DFT results

With r2SCAN, we obtain for the (010) surface of ScB3O6 in Ibam an ionization potential (IP) of 7.75 eV.
Calculations on Cu$_{2}$SSe$_{2}$Sn in #36 with HSE06+D3 yield a V/N of 21.4 Å3/atom.
Calculations on β-O$_{2}$Pb with r2SCAN+U+rVV10 yield a net spin moment of 0.00 Bohr magnetons per atom.
With r2SCAN+U+rVV10, we obtain for orthorhombic perovskite CaMnO$_{3}$ a net spin moment of 0.00 Bohr magnetons per atom.
With HSE06, we obtain for MgZr(BO3)2 in R-3 a V/N of 9.9 Å3/atom.
Calculations on iron oxide (Fe$_{10}$O$_{11}$) in #2 with r2SCAN+U yield a B$_{0}$ of 164 GPa.
With r2SCAN, we obtain for CaLu$_{2}$Co$_{9}$ intermetallic in #166 a root-mean-square Fermi speed ⟨v_F²⟩^(1/2) of 2.53 10⁵ m/s, a ħω_p,a of 3.13 eV, a plasma frequency ω$_{p}$ along b of 3.13 eV and an intraband plasma frequency for c-axis polarisation of 3.26 eV.
Calculations on a N$_{4}$O$_{3}$S$_{4}$(102) slab in #14 with r2SCAN+rVV10 yield a specific surface energy of 0.18 J/m2.
With PET-MAD, on structures that it relaxed and DFT didn't, we obtain for a (100) slab of tantalum gallium boride (Ta$_{4}$GaB) in #124 (remark: on (100), next to Ta) a ΔE‡(H$_{2}$* dissociation, MLIP//MLIP) of 0.01 eV, a MLIP transition-state energy for H$_{2}$ dissociation on MLIP-relaxed structures of -0.49 eV and a dissociative adsorption energy of H$_{2}$ with fragments on neighboring sites, relaxed and evaluated with a machine-learned potential of -1.98 eV.
With r2SCAN, we obtain for an oxygen interstitial defect in strontium copper nitride (Sr$_{6}$Cu$_{3}$N$_{5}$) in #105 (remark: may include the filling of a band) an O–host binding energy for a single guest atom of 2.60 eV.
Calculations on potassium zinc hydride (K$_{3}$ZnH$_{5}$) in #140 with r2SCAN yield a net spin moment of 0.00 Bohr magnetons per atom.
Calculations on a (111) slab of calcium terbium selenide (CaTb$_{2}$Se$_{4}$) in #10 with band alignment in G0W0 (on r2SCAN's bands) (remark: 4f levels left out) yield a G0W0 ionization potential of the most stable surface of 6.24 eV and an electron affinity from one-shot GW of 3.69 eV.